Relaxed structures from a DFT study of Fe on Zn's site at the Se core of the 30° Shockley partial in ZnSe (F-43m)

They can include metastable forms and reference structures, such as a clean host or a free molecule. Learned potentials proposed many of the starting structures, and made any amorphous part.

The defect in the perfect supercell (FeSe288Zn287, charge +2, net moment 4.5 μB), relaxed in r2SCAN:
576
Lattice="20.8208 -19.63 0 20.8208 19.63 0 0 0 16.0279" pbc="T T T"
Se 20.821 -17.176 -0.001
Zn 23.135 -16.359 -0.001
Se 16.194 -13.906 -0.001
Se 23.135 -13.905 -0.001
Zn 18.507 -13.087 0
Zn 25.447 -13.09 0
Se 11.568 -10.634 0
Se 18.509 -10.634 -0.001
Zn 13.881 -9.816 0
Zn 20.82 -9.816 -0.001
Zn 27.759 -9.821 0.005
Se 13.881 -7.362 -0.001
Se 20.823 -7.362 -0.001
Zn 9.254 -6.545 0
Zn 16.194 -6.545 -0.001
Zn 23.133 -6.543 -0.001
Zn 30.061 -6.527 0.035
Se 9.253 -4.091 -0.001
Se 16.194 -4.091 -0.001
Se 23.133 -4.09 -0.001
Se 37.015 -4.086 0.006
Zn 4.629 -3.273 0
Zn 11.567 -3.275 -0.001
Zn 18.506 -3.273 -0.001
Zn 25.441 -3.268 0.002
Zn 32.368 -3.265 0.034
Se 4.626 -0.819 -0.001
Se 11.567 -0.82 -0.001
Se 18.507 -0.818 -0.001
Se 25.446 -0.817 0
Se 39.327 -0.817 0.001
Zn 0.003 0.001 0
Zn 6.941 -0.003 -0.001
Zn 13.88 -0.005 -0.001
Zn 20.819 -0.002 0
Zn 27.755 0.005 0.002
Zn 34.705 0.004 0.006
Se 6.94 2.453 -0.001
Se 13.881 2.452 -0.001
Se 20.821 2.453 0
Se 27.761 2.455 0
Se 34.701 2.451 0
Zn 9.253 3.265 -0.001
Zn 16.194 3.265 0
Zn 23.134 3.27 0
Zn 30.073 3.272 0.001
Zn 37.016 3.273 0.001
Se 9.252 5.724 -0.001
Se 16.195 5.725 0
Se 23.135 5.725 0
Se 30.075 5.724 0
Zn 11.566 6.525 0
Zn 18.512 6.535 0
Zn 25.449 6.543 0.001
Zn 32.388 6.544 0
Se 11.563 8.993 0.005
Se 18.511 8.993 0.001
Se 25.448 8.997 0
Zn 20.828 9.811 0
Zn 27.763 9.814 0
Se 20.82 12.267 0.001
Se 27.76 12.268 0
Zn 23.138 13.086 0.001
Se 23.134 15.54 0
Zn 18.521 16.365 0.002
Zn 19.666 -16.357 2.004
Se 19.665 -13.904 2.003
Se 26.603 -13.907 2.003
Zn 15.038 -13.086 2.003
Zn 21.978 -13.087 2.003
Se 15.038 -10.633 2.003
Se 21.979 -10.633 2.002
Se 28.915 -10.638 2.005
Zn 10.411 -9.816 2.004
Zn 17.351 -9.816 2.003
Zn 24.29 -9.817 2.003
Se 10.41 -7.362 2.003
Se 17.352 -7.362 2.002
Se 24.296 -7.362 2
Se 31.23 -7.37 2.007
Zn 12.724 -6.545 2.003
Zn 19.664 -6.544 2.003
Zn 26.605 -6.542 2.005
Zn 33.521 -6.527 2.034
Se 5.783 -4.091 2.003
Se 12.724 -4.091 2.002
Se 19.664 -4.09 2.003
Se 26.604 -4.09 2.002
Se 33.551 -4.086 2.008
Zn 8.098 -3.274 2.003
Zn 15.037 -3.274 2.003
Zn 21.975 -3.272 2.004
Zn 28.908 -3.265 2.013
Zn 35.867 -3.259 2.016
Se 1.156 -0.818 2.003
Se 8.097 -0.819 2.002
Se 15.037 -0.819 2.002
Se 21.977 -0.818 2.003
Se 28.918 -0.817 2.002
Se 35.86 -0.814 2.006
Zn 3.471 -0.002 2.003
Zn 10.41 -0.004 2.002
Zn 17.35 -0.003 2.003
Zn 24.288 0.001 2.005
Zn 31.23 -0.001 2.005
Zn 38.177 0.006 2.007
Se 31.233 2.449 2.001
Se 3.469 2.453 2.003
Se 10.41 2.452 2.002
Se 17.351 2.453 2.003
Se 24.291 2.454 2.004
Se 38.172 2.456 2.004
Zn 5.783 3.267 2.003
Zn 12.724 3.264 2.002
Zn 19.665 3.268 2.004
Zn 26.603 3.273 2.005
Zn 33.545 3.273 2.004
Se 12.724 5.724 2.003
Se 19.665 5.724 2.004
Se 26.605 5.726 2.004
Se 33.545 5.725 2.003
Zn 8.094 6.534 2.005
Zn 15.036 6.538 2.001
Zn 21.98 6.54 2.004
Zn 28.919 6.543 2.004
Se 15.035 9.005 2
Se 21.978 8.996 2.005
Se 28.918 8.996 2.004
Zn 10.401 9.801 2.015
Zn 17.357 9.808 2.001
Zn 24.293 9.813 2.004
Se 17.341 12.267 2.001
Se 24.289 12.268 2.004
Zn 19.666 13.088 2.001
Zn 26.605 13.085 2.004
Se 19.663 15.54 2.005
Zn 21.981 16.358 2.004
Se 20.821 -17.176 4.007
Zn 23.135 -16.36 4.007
Se 16.195 -13.903 4.007
Se 23.134 -13.905 4.006
Zn 18.508 -13.086 4.007
Zn 25.446 -13.091 4.007
Se 11.568 -10.634 4.006
Se 18.509 -10.633 4.006
Se 25.446 -10.635 4.006
Zn 13.881 -9.815 4.007
Zn 20.821 -9.816 4.006
Zn 27.755 -9.82 4.009
Se 13.882 -7.362 4.006
Se 20.824 -7.361 4.005
Se 27.761 -7.364 4.006
Zn 9.254 -6.545 4.007
Zn 16.195 -6.545 4.007
Zn 23.135 -6.544 4.005
Zn 30.066 -6.541 4.016
Se 9.253 -4.091 4.006
Se 16.194 -4.09 4.006
Se 23.135 -4.09 4.006
Se 30.075 -4.09 4.007
Se 37.018 -4.088 4.01
Zn 4.628 -3.274 4.007
Zn 11.567 -3.275 4.006
Zn 18.506 -3.273 4.007
Zn 25.444 -3.27 4.008
Zn 32.382 -3.264 4.017
Se 4.626 -0.819 4.006
Se 11.567 -0.82 4.005
Se 18.507 -0.818 4.007
Se 25.449 -0.818 4.006
Se 32.39 -0.817 4.007
Se 39.33 -0.816 4.008
Zn 0.003 0.002 4.008
Zn 6.94 -0.004 4.006
Zn 13.88 -0.004 4.006
Zn 20.82 -0.001 4.007
Zn 27.759 0.003 4.008
Zn 34.702 0.007 4.011
Se 6.939 2.451 4.006
Se 13.88 2.452 4.005
Se 20.821 2.453 4.007
Se 27.762 2.454 4.007
Se 34.702 2.456 4.007
Zn 9.252 3.264 4.006
Zn 16.193 3.27 4.005
Zn 23.134 3.271 4.008
Zn 30.075 3.271 4.006
Zn 37.016 3.275 4.008
Se 9.252 5.721 4.006
Se 16.192 5.729 4.004
Se 23.135 5.725 4.008
Se 30.076 5.723 4.006
Zn 11.564 6.532 4.008
Zn 18.508 6.54 4.006
Zn 25.448 6.542 4.008
Zn 32.389 6.544 4.007
Se 11.566 8.991 4.009
Se 18.505 8.998 4.006
Se 25.447 8.997 4.008
Zn 13.874 9.808 4.01
Zn 20.822 9.813 4.006
Zn 27.762 9.813 4.008
Se 13.882 12.266 4.003
Se 20.815 12.268 4.005
Se 27.76 12.268 4.007
Zn 16.196 13.093 4.011
Zn 23.133 13.085 4.006
Se 23.133 15.539 4.006
Zn 18.514 16.363 4.009
Zn 19.665 -16.357 6.01
Se 19.664 -13.904 6.01
Se 26.603 -13.907 6.009
Zn 15.038 -13.085 6.011
Zn 21.977 -13.088 6.01
Se 15.039 -10.632 6.01
Se 21.978 -10.633 6.009
Se 28.916 -10.637 6.009
Zn 10.411 -9.816 6.011
Zn 17.351 -9.815 6.01
Zn 24.288 -9.817 6.01
Se 10.411 -7.362 6.01
Se 17.353 -7.361 6.01
Se 24.292 -7.363 6.01
Se 31.233 -7.366 6.01
Zn 12.724 -6.545 6.01
Zn 19.666 -6.544 6.01
Zn 26.6 -6.543 6.01
Zn 33.539 -6.541 6.011
Se 5.782 -4.091 6.01
Se 12.724 -4.091 6.009
Se 19.665 -4.09 6.009
Se 26.605 -4.09 6.01
Se 33.548 -4.09 6.011
Zn 8.097 -3.275 6.01
Zn 15.037 -3.274 6.01
Zn 21.976 -3.273 6.01
Zn 28.913 -3.268 6.011
Zn 35.86 -3.264 6.011
Se 1.157 -0.818 6.01
Se 8.096 -0.82 6.01
Se 15.037 -0.819 6.009
Se 21.979 -0.819 6.01
Se 28.919 -0.818 6.011
Se 35.86 -0.815 6.011
Zn 3.472 -0.002 6.01
Zn 10.41 -0.005 6.01
Zn 17.349 -0.001 6.01
Zn 24.29 0 6.01
Zn 31.229 0.004 6.011
Zn 38.175 0.005 6.011
Se 3.47 2.453 6.01
Se 10.41 2.45 6.009
Se 17.349 2.456 6.009
Se 24.292 2.453 6.01
Se 31.233 2.454 6.011
Se 38.172 2.456 6.01
Zn 5.783 3.267 6.01
Zn 12.723 3.264 6.009
Zn 19.663 3.27 6.01
Zn 26.605 3.272 6.011
Zn 33.545 3.275 6.011
Se 12.723 5.722 6.009
Se 19.663 5.726 6.01
Se 26.606 5.725 6.01
Se 33.546 5.727 6.011
Zn 8.094 6.536 6.009
Zn 15.035 6.538 6.01
Zn 21.978 6.542 6.01
Zn 28.92 6.541 6.011
Se 15.035 8.998 6.01
Se 21.975 8.997 6.01
Se 28.919 8.995 6.01
Zn 10.404 9.808 6.01
Zn 17.351 9.812 6.01
Zn 24.291 9.814 6.011
Se 17.347 12.269 6.01
Se 24.286 12.268 6.01
Zn 19.665 13.088 6.011
Zn 26.603 13.084 6.011
Se 19.665 15.541 6.01
Zn 21.981 16.359 6.011
Se 20.821 -17.176 8.013
Zn 23.135 -16.36 8.013
Se 16.195 -13.904 8.014
Se 23.134 -13.905 8.013
Zn 18.508 -13.086 8.014
Zn 25.446 -13.091 8.012
Se 11.568 -10.634 8.014
Se 18.509 -10.633 8.014
Se 25.446 -10.635 8.013
Zn 13.881 -9.816 8.014
Zn 20.821 -9.816 8.014
Zn 27.755 -9.82 8.01
Se 13.882 -7.362 8.013
Se 20.824 -7.362 8.014
Se 27.762 -7.364 8.013
Zn 9.254 -6.546 8.014
Zn 16.194 -6.545 8.013
Zn 23.135 -6.544 8.014
Zn 30.066 -6.541 8.004
Se 9.253 -4.091 8.013
Se 16.194 -4.091 8.013
Se 23.135 -4.09 8.014
Se 30.075 -4.091 8.014
Se 37.018 -4.088 8.011
Zn 4.628 -3.274 8.014
Zn 11.567 -3.275 8.013
Zn 18.506 -3.273 8.013
Zn 25.444 -3.271 8.012
Zn 32.382 -3.264 8.005
Se 4.626 -0.819 8.014
Se 11.567 -0.82 8.013
Se 18.507 -0.818 8.012
Se 25.449 -0.818 8.014
Se 32.39 -0.817 8.014
Se 39.33 -0.816 8.013
Zn 0.003 0.001 8.014
Zn 6.94 -0.004 8.013
Zn 13.88 -0.004 8.013
Zn 20.82 -0.001 8.012
Zn 27.759 0.002 8.013
Zn 34.702 0.007 8.011
Se 6.939 2.451 8.013
Se 13.88 2.452 8.013
Se 20.821 2.453 8.012
Se 27.762 2.454 8.014
Se 34.702 2.456 8.014
Zn 9.252 3.264 8.012
Zn 16.193 3.27 8.014
Zn 23.134 3.27 8.013
Zn 30.075 3.271 8.016
Zn 37.016 3.275 8.014
Se 9.252 5.721 8.012
Se 16.192 5.729 8.014
Se 23.135 5.725 8.012
Se 30.076 5.723 8.015
Zn 11.564 6.532 8.011
Zn 18.508 6.54 8.014
Zn 25.448 6.542 8.013
Zn 32.389 6.544 8.015
Se 11.566 8.991 8.01
Se 18.505 8.997 8.014
Se 25.447 8.997 8.013
Zn 13.874 9.808 8.01
Zn 20.822 9.813 8.014
Zn 27.762 9.813 8.014
Se 13.882 12.266 8.019
Se 20.814 12.268 8.015
Se 27.76 12.267 8.013
Zn 16.196 13.093 8.011
Zn 23.133 13.085 8.015
Se 23.133 15.539 8.014
Zn 18.514 16.363 8.012
Zn 19.666 -16.357 10.017
Se 19.665 -13.904 10.017
Se 26.603 -13.907 10.016
Zn 15.038 -13.087 10.018
Zn 21.977 -13.088 10.017
Se 15.038 -10.634 10.017
Se 21.979 -10.633 10.017
Se 28.915 -10.638 10.014
Zn 10.411 -9.816 10.018
Zn 17.351 -9.816 10.017
Zn 24.29 -9.817 10.016
Se 10.41 -7.362 10.017
Se 17.352 -7.362 10.017
Se 24.296 -7.362 10.019
Se 31.23 -7.37 10.013
Zn 12.724 -6.545 10.017
Zn 19.664 -6.544 10.017
Zn 26.605 -6.542 10.015
Zn 33.521 -6.528 9.988
Se 5.783 -4.091 10.017
Se 12.724 -4.091 10.016
Se 19.664 -4.09 10.016
Se 26.604 -4.09 10.018
Se 33.551 -4.087 10.014
Zn 8.098 -3.274 10.017
Zn 15.037 -3.274 10.017
Zn 21.975 -3.272 10.016
Zn 28.908 -3.265 10.008
Zn 35.866 -3.259 10.005
Se 1.156 -0.819 10.017
Se 8.096 -0.819 10.017
Se 15.037 -0.819 10.016
Se 21.977 -0.818 10.016
Se 28.918 -0.817 10.019
Se 35.86 -0.814 10.015
Zn 3.471 -0.002 10.017
Zn 10.41 -0.004 10.017
Zn 17.35 -0.003 10.016
Zn 24.288 0.001 10.016
Zn 31.23 -0.001 10.017
Zn 38.176 0.005 10.015
Se 31.233 2.449 10.02
Se 3.469 2.452 10.017
Se 10.41 2.452 10.016
Se 17.351 2.453 10.015
Se 24.291 2.454 10.016
Se 38.172 2.455 10.017
Zn 5.782 3.267 10.016
Zn 12.724 3.264 10.016
Zn 19.664 3.268 10.016
Zn 26.603 3.273 10.017
Zn 33.545 3.273 10.018
Se 12.724 5.723 10.015
Se 19.665 5.724 10.015
Se 26.605 5.726 10.017
Se 33.545 5.724 10.018
Zn 8.094 6.534 10.014
Zn 15.036 6.538 10.019
Zn 21.98 6.54 10.016
Zn 28.919 6.543 10.018
Se 15.035 9.005 10.019
Se 21.978 8.996 10.016
Se 28.918 8.996 10.017
Zn 10.401 9.8 10.005
Zn 17.357 9.808 10.019
Zn 24.293 9.813 10.017
Se 17.34 12.267 10.02
Se 24.289 12.268 10.017
Zn 19.666 13.088 10.02
Zn 26.605 13.085 10.017
Se 19.663 15.54 10.017
Zn 21.981 16.358 10.017
Se 20.82 -17.176 12.021
Zn 23.135 -16.36 12.021
Se 16.194 -13.906 12.021
Se 23.135 -13.905 12.02
Zn 18.507 -13.087 12.021
Zn 25.447 -13.09 12.019
Se 11.568 -10.634 12.021
Se 18.509 -10.634 12.02
Se 25.45 -10.633 12.02
Zn 13.881 -9.816 12.021
Zn 20.82 -9.816 12.02
Zn 27.759 -9.821 12.014
Se 13.881 -7.362 12.02
Se 20.823 -7.362 12.02
Se 27.769 -7.364 12.026
Zn 9.254 -6.545 12.021
Zn 16.194 -6.545 12.02
Zn 23.133 -6.543 12.02
Zn 30.061 -6.527 11.986
Se 9.253 -4.091 12.02
Se 16.194 -4.091 12.02
Se 23.133 -4.09 12.02
Se 30.069 -4.086 12.024
Se 37.015 -4.086 12.015
Zn 4.629 -3.273 12.021
Zn 11.567 -3.275 12.02
Zn 18.506 -3.273 12.02
Zn 25.441 -3.268 12.018
Zn 32.368 -3.266 11.988
Se 4.626 -0.819 12.02
Se 11.567 -0.82 12.02
Se 18.507 -0.819 12.02
Se 25.446 -0.817 12.02
Se 32.392 -0.826 12.028
Se 39.327 -0.817 12.021
Zn 0.003 0.001 12.021
Zn 6.941 -0.003 12.02
Zn 13.88 -0.005 12.02
Zn 20.819 -0.002 12.02
Zn 27.755 0.005 12.019
Zn 34.705 0.004 12.016
Se 6.94 2.453 12.02
Se 13.881 2.452 12.019
Se 20.821 2.453 12.02
Se 27.761 2.455 12.021
Se 34.701 2.451 12.022
Zn 9.253 3.265 12.02
Zn 16.194 3.265 12.019
Zn 23.134 3.27 12.02
Zn 30.073 3.272 12.021
Zn 37.016 3.272 12.021
Se 9.252 5.724 12.019
Se 16.195 5.724 12.019
Se 23.135 5.725 12.02
Se 30.075 5.724 12.021
Zn 11.566 6.525 12.018
Zn 18.512 6.535 12.02
Zn 25.449 6.542 12.021
Zn 32.388 6.543 12.021
Se 11.563 8.993 12.014
Se 18.511 8.993 12.019
Se 25.448 8.997 12.02
Zn 13.877 9.773 12.026
Zn 20.828 9.811 12.02
Zn 27.763 9.814 12.021
Se 13.863 12.28 12.05
Se 20.82 12.266 12.02
Se 27.76 12.268 12.02
Zn 16.231 13.102 12.027
Zn 23.138 13.086 12.021
Se 23.134 15.54 12.021
Zn 18.521 16.364 12.02
Zn 19.663 -16.36 14.024
Se 19.664 -13.907 14.024
Se 26.607 -13.902 14.023
Zn 15.037 -13.087 14.025
Zn 21.976 -13.089 14.024
Se 15.038 -10.634 14.024
Se 21.979 -10.634 14.023
Se 28.922 -10.626 14.023
Zn 10.411 -9.816 14.024
Zn 17.35 -9.816 14.024
Zn 24.289 -9.817 14.024
Se 10.41 -7.362 14.024
Se 17.352 -7.362 14.024
Se 24.294 -7.362 14.023
Se 31.266 -7.35 14.025
Zn 12.724 -6.545 14.024
Zn 19.663 -6.544 14.024
Zn 26.599 -6.538 14.024
Fe 33.545 -6.548 14.026
Se 5.783 -4.091 14.024
Se 12.724 -4.091 14.023
Se 19.664 -4.09 14.023
Se 26.6 -4.088 14.024
Se 33.545 -4.131 14.025
Zn 8.098 -3.274 14.024
Zn 15.037 -3.274 14.024
Zn 21.974 -3.272 14.024
Zn 28.9 -3.26 14.024
Zn 35.897 -3.266 14.025
Se 1.157 -0.818 14.024
Se 8.097 -0.819 14.023
Se 15.037 -0.82 14.023
Se 21.977 -0.818 14.024
Se 28.914 -0.814 14.024
Se 35.85 -0.826 14.025
Zn 3.472 0 14.024
Zn 10.411 -0.005 14.024
Zn 17.35 -0.003 14.024
Zn 24.287 0.001 14.024
Zn 31.223 0.003 14.025
Zn 38.174 -0.002 14.025
Se 38.169 2.449 14.024
Se 3.471 2.455 14.024
Se 10.41 2.452 14.023
Se 17.351 2.453 14.023
Se 24.291 2.454 14.024
Se 31.232 2.451 14.025
Zn 5.785 3.27 14.024
Zn 12.724 3.263 14.023
Zn 19.665 3.267 14.024
Zn 26.602 3.273 14.025
Zn 33.544 3.273 14.025
Se 12.724 5.723 14.023
Se 19.666 5.723 14.024
Se 26.605 5.726 14.024
Se 33.545 5.724 14.024
Zn 8.099 6.538 14.023
Zn 15.04 6.525 14.023
Zn 21.98 6.54 14.024
Zn 28.918 6.543 14.025
Se 15.045 8.993 14.024
Se 21.979 8.995 14.024
Se 28.918 8.996 14.024
Zn 10.417 9.773 14.024
Zn 17.367 9.801 14.024
Zn 24.294 9.813 14.025
Se 17.354 12.261 14.024
Se 24.29 12.268 14.024
Zn 19.679 13.088 14.024
Zn 26.606 13.085 14.024
Se 19.664 15.54 14.024
Zn 21.983 16.36 14.024
Se 25.45 -10.633 16.026
Se 27.769 -7.363 16.021
Se 30.069 -4.086 16.025
Se 32.392 -0.826 16.022
Zn 13.877 9.772 16.021
Se 13.864 12.279 16.001
Zn 16.231 13.103 16.022
